Simulation summary

1. cubic GaAs, (N_As–V_Ga) defect complex, charge -2, spin 1/2, about C1 symmetry, nucleus: As with 4 Ga at 2.45 to 2.50 Å, 7.71 Å from the atom with the most spin: HSE06 hybrid DFT quadrupole coupling eQVzz/h of ⁷⁵As 12.6 MHz, field-gradient asymmetry η 0.86, net spin on the atom (in its Voronoi cell) 0.035 electrons, net s spin on the atom (in its PAW sphere) 0.001 electrons, net p spin on the atom (in its PAW sphere) 0.020 electrons